Computed values

PBE+D3(BJ) predicts that a neutral germanium vacancy in rhombohedral Sn2GeSi (space group R3m) (28-atom simulation cell) has a computed energy gap between occupied and unoccupied states of 0.000 eV.

HSE gives a neutral Al-on-N antisite (next to 6 Al) in GaAl2N3 (space group P-3m1) (24-atom cell) a computed energy gap between occupied and unoccupied states of 0.000 eV.

GGA-PBE predicts that a neutral As vacancy in CaAuAs (space group P63/mmc) (24-atom cell) (remark: doubtful: the moment doesn't fit the electron count, so bands are partly filled on this k-mesh) has a computed energy gap between occupied and unoccupied states of 0.000 eV.

HSE gives a neutral Se vacancy in Pb4S3Se (space group R-3m) (32-atom cell) a computed energy gap between occupied and unoccupied states of 0.176 eV and a maximum spin magnetic moment on a single atom of 0.001 μ_B.

PBE+D3(BJ) predicts that In2Ga6Te2SbSe5 (space group Cm) (far pair) has a computed energy gap between occupied and unoccupied states of 0.000 eV.

r²SCAN predicts that Ga4AsN3 (space group P-43m) has a computed energy gap between occupied and unoccupied states of 0.000 eV.

GGA-PBEsol predicts that magnesium substituting for silicon (next to 2 Ge and 2 Si) in orthorhombic GeSi5 (space group Imm2) (1 out of 25) (remark: doubtful: the moment doesn't fit the electron count, so bands are partly filled on this k-mesh) has a computed energy gap between occupied and unoccupied states of 0.000 eV.

GFN1-xTB (tight binding) gives a neutral Ge vacancy (site 8 of 8) in SiGe2 (space group P3m1) (36-atom cell) a computed energy gap between occupied and unoccupied states of 0.000 eV.